With RPBE at r2SCAN's lattice, we obtain for C on O's site next to Mg on Si's site in α-quartz SiO2 (P3221) (charge 0, C1 symmetry) (remark: the ground state's spin is unsure) a length of the defect's C-O bond of 1.365 Å.
Calculations on 2H-MoSe2 (P63/mmc) with As on 1% of the Se sites (3.2×10²⁰ cm⁻³) (bulk layered crystal, periodic array of neutral dopants, at the undoped r2SCAN+rVV10 lattice, no spin-orbit coupling) with TASK on r2SCAN+rVV10 geometries (remark: the same calculation in HSE06 missed its lab check) yield an optical effective mass of the undoped host at the same hole concentration in the rigid-band approximation of 0.909 m0 and a rigid-band unscreened plasma energy of the pristine host at equal hole density of 0.700 eV.
Calculations on the reaction of H3O⁺(aq) with the InSb model cluster InCl2(H2O)-SbH2 that hydrolyzes the In–Sb bond (3 additional explicit water molecules, 1 M etchant, hydrolysis) with PBE0-D3(BJ)/SMD//B3LYP-D4 (remark: this method missed its lab check; the change with temperature is unreliable; the metal has fewer neighbors than in many solids, so may react far more easily than its film; the metal may hold too few waters; ωB97M-V's barriers on metals are below measured ones) yield a log10 of the Eyring rate constant per bond (s⁻¹) at 80 °C and 1 M etchant of -3.5 and a log10 of the Eyring rate constant per bond (s⁻¹) at 160 °C and 1 M etchant of -2.3.
Calculations on tetragonal (P42/nmc) Hf0.5Zr0.5O2 co-doped with 12.5 at.% Y and 12.5 at.% Nb (cation basis) (unstressed, disorder represented by a single Hf12Zr12Y4Nb4O64 quasirandom cell) with r2SCAN+rVV10 (remark: this method missed its lab check) yield a ΔE relative to the polar Pca2_1 phase of -7.6 meV per formula unit.